formula, symmetry, theory, remark, heat of formation [eV atom⁻¹], observed
NiSe₂, Pa3̄, OFR2, doubtful: it includes the strain energy of another functional's geometry, -0.3, "formation enthalpy = -115.5 kJ/mol (298.15 K, direct reaction calorimetry)"
Hf3Mn5Zn2, Amm2, PET-OMat-S (machine-learned potential), -, -0.1, -